Crystal & System & Method & Remark & Isotropic ³¹P hyperfine coupling a [MHz] & Axial ³¹P hyperfine coupling b (A∥ = a + 2b) [MHz] \\
\hline
GaP & complex formed by a silicon-for-gallium substitution and a silicon-for-gallium substitution, charge +1, spin 1/2, about C2v symmetry, nucleus: P with 4 Ga at 2.34 to 2.36 Å, 5.9 Å from the atom with the most spin, mean of 2 alike & DD-PBE0 on HSE06 geometries & the isotropic part lacks core polarization & 92.7 & 3.95 \\